BaBeBr4 (space group Pnna)
functional: r²SCAN+rVV10
atomic volume: 30.3 Å^3/atom

SrCaMgSbAs (space group Cmc21)
functional: r²SCAN+rVV10
Mg–As nearest-neighbor distance: 2.72 Å
Mg–Sb nearest-neighbor distance: 2.78 Å
Ca–As nearest-neighbor distance: 3.05 Å
Sr–As nearest-neighbor distance: 3.31 Å

Sc5Mg4Au (space group P4/mmm)
functional: DFT-r2SCAN
imaginary part of the dielectric constant due to interband transitions at 0.5 eV: 42
imaginary part of the dielectric constant due to interband transitions at 0.75 eV: 28
imaginary part of the dielectric constant due to interband transitions at 1 eV: 20
imaginary part of the dielectric constant due to interband transitions at 1.25 eV: 18
imaginary part of the dielectric constant due to interband transitions at 1.5 eV: 19
imaginary part of the dielectric constant due to interband transitions at 2 eV: 16

La2In8Al (space group P4/mmm)
functional: DFT-r2SCAN
La-site V_zz: -0.11 ×10²¹ V/m²
La quadrupolar asymmetry parameter η_Q: 0.00
magnitude of the La quadrupole coupling constant: 0.558 MHz
La NQR frequency ν_NQR (highest line): 0.119 MHz
Al-site V_zz: -0.23 ×10²¹ V/m²
Al quadrupolar asymmetry parameter η_Q: 0.00

aluminum tantalate (space group Cmmm)
functional: r²SCAN shifted to the HSE06 gap
refractive index n_a at 589 nm: 2.13
refractive index along the b axis at 589 nm: 1.97
refractive index along the c axis at 589 nm: 2.14

Ag2Ga4Al (space group R-3m)
functional: DFT-r2SCAN
4d-projected local density of states at the Fermi level per eV per silver atom: 0.044
4s-projected local density of states at the Fermi level per eV per gallium atom: 0.094
4p-projected local density of states at the Fermi level per eV per gallium atom: 0.20
3p-projected local density of states at the Fermi level per eV per aluminum atom: 0.18

Y2ScRuGa3Ge2 (space group Amm2)
functional: DFT-r2SCAN
D(E_F): 0.26 per eV per atom

CoRhIr2 (space group Cm)
functional: DFT-r2SCAN
atomic volume: 13.4 Å^3/atom

C10H6AgNO2 (space group P-1)
functional: r²SCAN+rVV10
energy spacing of the two uppermost valence bands: 0.03 eV

LiTlSnSe2 (space group C2/m)
functional: r²SCAN+rVV10
hole band mass in a direction inclined at 4° to [100]: 0.26 m₀
hole mass 4° off the ab-plane normal: 0.56 m₀
hole eff. mass (b direction): 0.76 m₀

V2MnIr (space group F-43m)
functional: DFT-r2SCAN
C_abs/V of a small sphere in water (400–700 nm): 7.6 μm²/μm³
C_abs/V of a small sphere in water (700–1350 nm): 2.6 μm²/μm³

SrCaSb2As2 (space group Pm)
functional: r²SCAN+rVV10
avg. Bader charge (Sr): 1.40 e
avg. Bader charge (Ca): 1.42 e
avg. Bader charge (Sb): -0.54 e
avg. Bader charge (As): -0.87 e

MgZnAl2 (space group I-4m2)
functional: DFT-r2SCAN
spectral position of the reflectivity minimum: 740 nm
reflectivity at the bottom of the spectral dip: 78 %

GdBiCr2O8 (space group Imm2)
functional: r²SCAN+U
magnetic moment per atom: 0.42 Bohr magnetons per atom

FrTbTe2 (space group R-3m)
functional: r²SCAN+rVV10 shifted to the HSE06 gap
real part of the refractive index at 589 nm with the electric field perpendicular to c: 2.87
refractive index along the c axis at 589 nm: 2.73

V2S (space group P4/nmm)
functional: r²SCAN+rVV10
spectral position of the reflectivity minimum: 430 nm
reflectivity at the bottom of the spectral dip: 46 %

C9H16Cl2NO8Pr (space group P-1)
functional: r²SCAN+rVV10
45 component of the elastic stiffness tensor in Voigt notation: -1.5 GPa
46 component of the elastic stiffness tensor in Voigt notation: -0.6 GPa
56 component of the elastic stiffness tensor in Voigt notation: 1.2 GPa

Rb4SnS4 (space group P-43n)
functional: r²SCAN+rVV10
bulk/shear modulus ratio: 2.61
longitudinal acoustic velocity: 3.26 km/s
transverse speed of sound: 1.64 km/s
v_m: 1.84 km/s
Debye temperature: 170 K
κ_min: 0.35 W m-1 K-1

SnMoO4 (space group I41md)
functional: DFT-r2SCAN
theoretical E_g (insulating spin channel): 2.99 eV

Pt2CuB (space group Cmcm)
functional: DFT-r2SCAN
unscreened Drude plasma energy: 4.99 eV
minimum unscreened plasma energy over polarizations: 4.24 eV
energy of the lowest-lying plasmon: 18.87 eV
solar absorptance at zero transmittance: 41 %
daylight transmittance of a 10 nm film: 19 %
spectral extent of optical hyperbolicity: 0.00 eV

BiN2F5 (space group Immm)
functional: r²SCAN+rVV10
11 component of the elastic stiffness tensor in Voigt notation: 150 GPa
12 component of the elastic stiffness tensor in Voigt notation: 5.0 GPa
13 component of the elastic stiffness tensor in Voigt notation: 6.3 GPa
22 component of the elastic stiffness tensor in Voigt notation: 13.9 GPa
23 component of the elastic stiffness tensor in Voigt notation: 3.3 GPa
33 component of the elastic stiffness tensor in Voigt notation: 18.0 GPa

Ba5Sn2P6 (space group Pbam)
functional: r²SCAN+rVV10
11 component of the elastic stiffness tensor in Voigt notation: 82.3 GPa
12 component of the elastic stiffness tensor in Voigt notation: 28.4 GPa
13 component of the elastic stiffness tensor in Voigt notation: 20.7 GPa
22 component of the elastic stiffness tensor in Voigt notation: 75.2 GPa
23 component of the elastic stiffness tensor in Voigt notation: 23.6 GPa
33 component of the elastic stiffness tensor in Voigt notation: 82.6 GPa

La2Pd3CuSi4 (space group P-4m2)
functional: DFT-r2SCAN
real permittivity ε′ at 633 nm: -1.3
ε″(633 nm): 14

C22H30CuN4O14S2 (space group P-1)
functional: r²SCAN+rVV10
volume magnetization μ_0M: 0.018 T

SrPd4Al6 (space group P-6m2)
functional: DFT-r2SCAN
450 nm reflectance: 53 %
550 nm reflectance: 64 %
633 nm reflectance: 70 %
650 nm reflectance: 70 %

Ag2HgF4 (space group Imma)
functional: DFT-r2SCAN
m*_h,a: 3.9 m₀
c-axis hole mass m_h,c: 4.2 m₀
hole eff. mass (b direction): 22 m₀

SrCu4Si (space group Cmmm)
functional: DFT-r2SCAN
theoretical band gap E_g: 0.00 eV

spodiosite-type Ca2(AsO4)Cl
functional: DFT-r2SCAN
shear modulus: 40.0 GPa
E: 99.4 GPa
ν: 0.24
mass per unit volume: 3.42 g/cm3
bulk modulus: 62.8 GPa
A^U: 0.30
experiment: density 3.41 g/cm³ (spodiosite type, orthorhombic, X-ray)

Mg2RhZn (space group Cmcm)
functional: DFT-r2SCAN
Zn-site V_zz: -13.0 ×10²¹ V/m²
Zn quadrupolar asymmetry parameter η_Q: 0.11
magnitude of the Zn quadrupole coupling constant: 38.3 MHz
Zn NQR frequency ν_NQR (highest line): 11.5 MHz

MnNi3 (space group I4/mmm)
functional: DFT-r2SCAN
shear modulus: 96.7 GPa
E: 248 GPa
ν: 0.28
mass per unit volume: 8.56 g/cm3
bulk modulus: 189 GPa
A^U: 1.3

Tl2OsCl6 (space group C2/m)
functional: r²SCAN+rVV10 shifted to the HSE06 gap
theoretical absorption onset relative to the band gap: 0.11 eV
lowest photon energy with direct absorption coefficient α_dir ≥ 10 μm⁻¹: 1.53 eV
direct absorption coefficient at 589 nm: 2.0 per μm
theoretical maximum power conversion efficiency of a 0.5 μm thick solar cell from direct absorption: 21.1 %

Gd3YO6 (space group Cmc21)
functional: DFT-r2SCAN
O 2p orbital occupancy per atom: 4.9
barycentre of the filled part of the O 2p band referenced to the valence band edge E_v: -1.63 eV